Crystal, System, Theory, Remark, "kiz (Maxwellian, Te = 2 eV) [m³/s]", "kiz (Maxwellian, Te = 3 eV) [m³/s]", "kiz (Maxwellian, Te = 5 eV) [m³/s]", "kiz (Maxwellian, Te = 10 eV) [m³/s]"
gaseous TeCl(NMe2), name: chloro(dimethylamido)tellurium, binary-encounter-Bethe (BEB) theory on G0W0 levels//ωB97X-D3(BJ), not checked against measurements, 8.6e-16, 5.5e-15, 3e-14, 1.4e-13
gaseous Fe(CO)3(PF3), name: tricarbonyl(trifluorophosphine)iron, binary-encounter-Bethe (BEB) theory on G0W0 levels//ωB97X-D3(BJ), not checked against measurements; a ground state's spin is unsure, 4.4e-16, 2.9e-15, 1.8e-14, 1e-13